Simulation summary

rev-vdW-DF2 gives trigonal TiPtSe2Te2 [P-3m1] a ΔH_f of -0.69 eV per atom.